First-principles data

Compound & Space group & Functional & Absorption of a small sphere in water (400 to 700 nm) [μm²/μm³] & Absorption of a small sphere in water (700 to 1350 nm) [μm²/μm³] \\
\hline
MgTi5Mn4 & P4/mmm, #123 & r2SCAN & 10 & 4.7 \\
Ba2InGe2 & C2/m & r2SCAN & 13 & 5.9 \\
Mo12PtGe3 & Pmmm, #47 & r2SCAN & 8.7 & 3.1 \\
La4SbTeS2 & Imma & r2SCAN+rVV10 & 14 & 18 \\
CrPt6Ga & P4/mmm, #123 & r2SCAN & 11 & 4.3 \\
Ta2Co3Ga & P63/mmc, #194 & r2SCAN & 13 & 3.9 \\
ScPd4 & Imma, #74 & r2SCAN & 12 & 4.7 \\
PdPt3Zn4 & I4/mmm, #139 & r2SCAN & 21 & 5.6 \\
CaYMgAl & F-43m, #216 & r2SCAN & 17 & 6.8 \\
Ba2AgBiO6 & Fm-3m, #225 & r2SCAN & 40 & 15 \\
Sr2IrPtZn6 & Fm-3m & r2SCAN & 11 & 12 \\
Hf2GaSi & P21/m, #11 & r2SCAN & 13 & 6.0 \\
Ca4LaY3Se8 & R-3m, #166 & r2SCAN+rVV10 & 11 & 32 \\
Ag2Au5Sb & Cmmm, #65 & r2SCAN & 21 & 2.8 \\
LaPtAuSi2 & P4/nmm & r2SCAN & 16 & 8.8 \\
Ta2VAu2 & I4/mmm, #139 & r2SCAN & 10 & 4.4 \\